DFT results

At the r²SCAN level, CaTiTaIr$_{2}$ in I$\bar{4}$m2, tetragonal shows an ε$_{2}$^inter(3 eV) of 11 and an ε$_{2}$^inter(5 eV) of 13.